Q: What does MGGAC give for Ni3ZnSi2 (P6/mmm)?
A: The density of states N(E) averaged over approximately E$_F$ ± 0.4 eV is 0.397 states/eV per atom.